Calculated properties

| Formula | Symmetry | System | Theory | Net spin on all the O atoms [electrons] | Net spin on all the W atoms [electrons] | Net spin on all the Zr atoms [electrons] |
|---|---|---|---|---|---|---|
| monoclinic O2Zr | P2_1/c | substitutional W on the Zr site (WZr), charge 0, spin 1, about C1 symmetry | r2SCAN on HSE06 geometries | 0.43 | 1.46 | 0.11 |